Formula & Symmetry & Case & Functional & Remark & Specific surface energy [J/m²] \\
\hline
(113)-oriented HfTa$_3$Si$_2$ surface & #42 & - & r2SCAN & - & 2.62 \\
(10$\bar{1}$0)-oriented Ta$_2$Cr$_3$Si surface & #194 & non-spin-polarized & r2SCAN & - & 3.28 \\
Hf3PdN & Cmcm & (011) surface & r2SCAN & - & 2.11 \\
(111)-oriented Al$_4$SnO$_7$ surface & #31 & - & r2SCAN & - & 1.20 \\
Sr9Ca17CdO27 & R3m & (02-21) surface & r2SCAN & may be polar & 1.60 \\
(211)-oriented La$_3$MgO surface & #221 & - & r²SCAN+rVV10 & - & 1.13 \\
(110)-oriented Sc$_2$RuCu surface & #123 & - & r²SCAN+rVV10 & - & 1.93 \\
(02$\bar{2}$1)-oriented Lu$_2$ScNi$_9$ surface & #160 & - & r2SCAN & - & 2.07 \\